Simulation summary

r²SCAN+rVV10 shifted to the HSE06 gap predicts that C12H12CoO6 (P21/c) has a refractive index at long wavelengths of 1.85, an electronic permittivity of 3.42, a refractive index at 589 nm of 1.95, a birefringence at long wavelengths of 0.587, a birefringence at 589 nm of 0.755 and a Abbe number of 8.6.
r²SCAN+rVV10 predicts that UTe4Br5 (P-1) has an electron density of states mass of 7.8 m_e, an effective density of conduction states at 300 K of 5.5e+20 per cm³, a distance to the next conduction band of its spin of 0.02 eV, a hole mass of 7.8 m_e, a hole density of states mass of 4.9 m_e and an effective density of valence states at 300 K of 2.7e+20 per cm³.
r2SCAN gives CePd2Al (Pnma) a nearest neighbours (Pd–Al) of 2.56 Å and a nearest neighbours (Ce–Pd) of 3.04 Å.
r2SCAN gives Nd2ZrSe5 (Pnma) a volume of 24.6 Å³/atom.
r2SCAN gives HfPd2Au4 (C2/m) a states at the Fermi level of 0.21 per eV per atom.
r2SCAN predicts that Ac2Fe2Ge2C (C2/m) has an electrons per atom (filled shells, Ac 6d) of 2.1, an electrons per atom (filled shells, Ac 5f) of 0.4, a band centre from the Fermi level (filled shells, Ac 5f) of -3.30 eV, an electrons per atom (filled shells, Fe 3d) of 6.7, a band centre from the Fermi level (filled shells, Fe 3d) of -2.67 eV and an electrons per atom (filled shells, Ge 4s) of 1.4.
r2SCAN predicts that ZnSO4 (Cmcm) has a field gradient Vzz (Zn) of -4.77 ×10²¹ V/m², a field gradient's asymmetry (Zn) of 0.17, a quadrupole coupling size (Zn) of 14.1 MHz, a highest NQR line (Zn) of 4.20 MHz, a field gradient Vzz (S) of 0.74 ×10²¹ V/m² and a field gradient's asymmetry (S) of 0.56.
r²SCAN+rVV10 predicts that C32H26N2O2S4 (P-1) has a bulk modulus of 12 GPa.